Compound  Space group  System  Functional  Remark  Result
rhombohedral RuCoSi4  R-3m  at 5 GPa  GGA-PBEsol  -  volume 13.3 Å³ per atom
Sn2ZnO3  C2/m  -  GGA-PBEsol  -  hole mass (harmonic mean over directions) 0.742 m_e
monoclinic HfPtS4  P2/m  -  PBE+D3(BJ)  -  mean distance from the S site to its 3 nearest neighbours 2.478 Å
orthorhombic Hf3CN2  Cmmm  -  r2SCAN+rVV10  doubtful: it includes the strain energy of another functional's geometry  energy relative to the I4/mmm order -0.387 meV/atom